Computed values

Crystal; Case; Theory; Remark; Zinc-67 quadrupolar coupling C_Q [MHz]
low-density amorphous InGaZnO₄ (5.24 g/cm³); "Zn atom (bonded to 3 O and 1 H; to 5 O without the defect; 1.63 Å from the defect) at an O vacancy holding one H (charge -1; as H on metal; the missing O was bonded to 1 In, 1 Ga and 1 Zn; nearest metals Zn at 1.6 Å, Ga at 2.1 Å, In at 2.7 Å, In at 3.6 Å and In at 3.7 Å)"; HSE06 on r²SCAN geometries; "such values missed their lab check; a learned potential made the glass; metals trap two of the electrons, and in HSE06 such forms are almost never as stable as charge +1; includes a lasting rearrangement of the glass"; -24.2